Simulation summary

compound; case; functional; remark; result
amorphous HfO2 (6.7 OH per nm²) after chemisorption of CoCp2 as O-Co(C5H5)* at O-H* sites with release of CpH; reaction Co(C5H5)* + H2 → CoH* + CpH, 1.19 nm² periodic slab model; ωB97M-V//r²SCAN+rVV10; "not checked against measurements; a spin crossing wasn't calculated; its electronic state is in doubt; one patch of a glass that a learned potential made; the precursor's own reaction is doubtful; the reference surface relaxed to a lower form"; transition-state energy referenced to the reactants at infinite separation 1.71 eV
clean TiN(100); "reaction Mo(CO)6 → Mo(CO)5* + CO* at a full inhibitor layer of octylphosphonic acid (bound by OctPO3H2 → PC8H18O3* + ½ H2; 5.0 per nm²), less one molecule per cell,, 1.78 nm² periodic slab model"; rev-vdW-DF2//r²SCAN+rVV10; "not checked against measurements; a surface atom is drawn up, over an unknown barrier; from a constrained structure, not a true saddle; its electronic state is in doubt"; "transition-state energy referenced to the reactants at infinite separation 6.79 eV; transition-state energy relative to the adsorbed state 7.24 eV; ΔETS, inhibited minus uninhibited surface, each at its best site 7.36 eV"